1. rhombohedral N3Na(10-10) surface, 5.3 Å film: LDA (remark: doubtful: it includes the strain energy of another functional's geometry) E_surf 0.47 J/m²
2. MgZnGa (space group P-6m2), (11-20) surface, 8.7 Å film: PBEsol+D3(BJ) (remark: doubtful) average DOS within approximately ±0.2 eV of the Fermi level 0.439 states/eV per atom
3. Co4NbW (space group F-43m, No. 216): r2SCAN+rVV10 magnetic moment per atom 1.25 μB per atom
4. Pt4Rh4W(001) surface (space group I4/mmm, No. 139), 3.9 Å film: PBEsol (remark: doubtful) average DOS within approximately ±0.2 eV of the Fermi level 1.036 states/eV per atom
5. Cu2GdO4 (space group I41/a, No. 88), neutral Gd vacancy (V_Gd), 28-atom cell: PBEsol avg. 1NN radial relaxation around the defect (+ outward, − inward) 0.184 Å, largest displacement magnitude among host-lattice atoms 0.223 Å
6. BaGa4O7 (space group C2/c, No. 15), neutral O vacancy (V_O) (site 2 of 4), 24-atom cell: HSE06 theoretical widest band gap in the vicinity of the Fermi level 3.522 eV, theoretical occupied-unoccupied gap 3.522 eV
7. S3SeV3 (space group Cm, No. 8): MS-PBEl (remark: doubtful: it includes the strain energy of another functional's geometry) formation energy -0.99 eV/atom
8. Br6CrCs2Li(10-10) surface (space group P-3m1, No. 164), 12.9 Å film: r²SCAN mean nearest-neighbour (NN) spacing 2.771 Å, slab thickness between the outermost nuclei 10.68 Å, separation of the closest pair of atoms 2.515 Å
9. AgAlAu2(110) surface (space group P4/mmm, No. 123), 6.6 Å film: r²SCAN mean nearest-neighbour (NN) spacing 2.712 Å, slab thickness between the outermost nuclei 4.603 Å, separation of the closest pair of atoms 2.646 Å
10. CoGa3Sc3Sn2(10-10) surface (space group P-62m, No. 189), 12.0 Å film: r²SCAN workfunction 3.86 eV
11. Ir5MoV4 (space group P4/mmm, No. 123): r²SCAN theoretical energy gap 0.00 eV
12. TaZn2 (space group P63/mmc, No. 194), substitutional Li impurity at the Zn site (Li_Zn) (6-fold site), 1 in 24: r2SCAN+SOC average DOS within approximately ±0.4 eV of the Fermi level 0.614 states/eV per atom